Simulation summary

When an O atom (bonded to 1 Ga and 3 Zn at 1.87 to 2.06 Å) in amorphous In-Ga-Zn oxide (In:Ga:Zn = 1:3:6) (defect-free, quenched sample 5) is calculated with LAK on r2SCAN geometries (remark: such values missed their lab check; a learned potential made the glass; the sign means little, as η is near 1), the ¹⁷O quadrupole coupling constant (C_Q) is -1.65 MHz.